First-principles data

Q: What does r2SCAN+rVV10 give for a neutral Bi monovacancy in NaLiBi [P-62m, no. 189]?
A: The net magnetic moment of the vacancy supercell relative to the pristine supercell is 0.00 Bohr magnetons.

Q: What does DFT (r2SCAN) give for a neutral In monovacancy in BaPt2In3 [C2/m, no. 12]?
A: The net magnetic moment of the vacancy supercell relative to the pristine supercell is 0.00 Bohr magnetons.

Q: What does r2SCAN+rVV10 give for a neutral Te vacancy in Cu2TaPdTe4 [P-42m]?
A: The net magnetic moment of the vacancy supercell relative to the pristine supercell is 0.00 Bohr magnetons.

Q: What does hybrid DFT (HSE06) give for a neutral Se monovacancy in Mg2Cd3Se5 [I-4m2, no. 119]?
A: The net magnetic moment of the vacancy supercell relative to the pristine supercell is 0.00 Bohr magnetons.

Task: estimate the DFT (r2SCAN) result for a neutral O vacancy in CrIrO4 [I41md].
Answer: net magnetic moment of the vacancy supercell relative to the pristine supercell 2.25 Bohr magnetons

Task: estimate the HSE06+D3 result for a neutral Se monovacancy in InAsSe3 [R3m, no. 160].
Answer: net magnetic moment of the vacancy supercell relative to the pristine supercell 0.00 Bohr magnetons

Task: estimate the DFT (r2SCAN) result for a neutral Fe vacancy in Fe2Ni3 [C2/m].
Answer: net magnetic moment of the vacancy supercell relative to the pristine supercell -2.59 Bohr magnetons

Task: estimate the DFT (r2SCAN) result for a neutral N monovacancy in CaHf3N4 [P6_3/mmc, no. 194].
Answer: net magnetic moment of the vacancy supercell relative to the pristine supercell 0.00 Bohr magnetons

Q: What does DFT (r2SCAN) give for a neutral O monovacancy in SrTiTeO6 [P-31c, no. 163]?
A: The net magnetic moment of the vacancy supercell relative to the pristine supercell is 0.00 Bohr magnetons.

Task: estimate the DFT (r2SCAN) result for a neutral Ca monovacancy in calcium magnesium nitride (CaMg2N2) [P-3m1, no. 164].
Answer: net magnetic moment of the vacancy supercell relative to the pristine supercell 1.22 Bohr magnetons

Q: What does DFT (r2SCAN) give for a neutral O monovacancy in La3ScO6 [R-3, no. 148]?
A: The net magnetic moment of the vacancy supercell relative to the pristine supercell is 0.00 Bohr magnetons.

Q: What does DFT (r2SCAN) give for a neutral N monovacancy in Sc3Hf2N4 [C2/m, no. 12]?
A: The net magnetic moment of the vacancy supercell relative to the pristine supercell is 0.00 Bohr magnetons.